Simulation summary

r²SCAN+rVV10 gives adsorption system of Ni(CO)4 on hydroxylated Al2O3(0001) (α phase), 15.3 bridging OH nm^-2 (coverage 0.73 per nm², intact) a shortest O-H···O hydrogen bond length, from surface H to acceptor O of 2.19 Å and a largest change in Ni-C bond length on adsorption of 0.011 Å.

r²SCAN+rVV10 gives BuSH adsorbed on β-Si3N4(0001) with 6.0 F and 6.0 NH per nm² (coverage 0.67 per nm², intact) a shortest hydrogen bond donated by surface N-H groups, H···S distance of 2.58 Å.

r²SCAN+rVV10 predicts that SiMe3(OEt) adsorbed on TiN(111), with a full layer of O in the places of the next N, and H on one O in three (coverage 1.08 per nm², intact) (remark: an idealized termination) has a shortest O-H···O hydrogen bond length, from surface H to acceptor O of 1.67 Å, a largest change in C-O bond length on adsorption of 0.024 Å and a largest change in Si-O bond length on adsorption of 0.021 Å.

r²SCAN+rVV10 gives V(NMe2)4 adsorbed on α-cristobalite SiO2(101) with 4.9 single silanols per nm² (coverage 0.61 per nm², intact) (remark: at best metastable, as a reacted form is lower in r2SCAN+rVV10) a shortest hydrogen bond donated by surface O-H groups, H···N distance of 1.59 Å, a largest change in V-N bond length on adsorption of 0.054 Å and a largest change in C-N bond length on adsorption of 0.017 Å.

r²SCAN+rVV10 predicts that H2O adsorbed on silicon (100)-(2×1) with one OH and one H on every dimer, the OH groups lined up on the same side of the row (coverage 0.85 per nm², intact) has a shortest O-H···O hydrogen bond length, from surface H to acceptor O of 1.70 Å and a largest change in O-H bond length on adsorption of 0.016 Å.

r²SCAN+rVV10 gives HCl adsorbed on fluorinated rutile TiO2(110) with 5.2 terminal and 5.2 bridging F per nm² (coverage 0.87 per nm², intact) (remark: the surface is metastable, as it has a lower form) a minimum H-bond length, adsorbate Cl-H···F (H···acceptor distance) of 2.10 Å and a largest change in Cl-H bond length on adsorption of 0.006 Å.

r²SCAN+rVV10 gives Si(nPr)(OMe)3 adsorbed on 4H-SiC(0001), with one OH on each top Si atom (coverage 0.56 per nm², intact) (remark: an idealized termination) a shortest O-H···O hydrogen bond length, from surface H to acceptor O of 1.91 Å and a largest change in Si-O bond length on adsorption of 0.010 Å.